Calculated properties

According to PBEsol, Si: silicon with 1 B and 1 Sn added, and 3 Si removed, in charge state −1, structure d5bc9a has an energy relative to the initial configuration of -0.14 eV.